DFT-PBE predicts that InGaSb2 [Cm] has a unit-cell edge length a of 7.874 Å, a b lattice parameter of 4.550 Å, a c lattice constant of 15.09 Å, a ρ_calc of 5.340 g/cc, a mean nearest-neighbor separation of 2.753 Å and a mean nearest-neighbour (NN) distance of antimony for a coordination number of 4 of 2.787 Å.

PBE+D3(BJ) gives chromium on the molybdenum site (Cr(Mo)) in WMoSe4 [#187] (-1.2% (0001) epitaxial strain, dopant fraction 1/4) (remark: doubtful) a unit-cell edge length a of 3.240 Å, a c lattice constant of 12.78 Å, an average bond length at the dopant site (6 nearest neighbors) of 2.446 Å and an atomic volume change ΔΩ/Ω_0 of -0.330 %.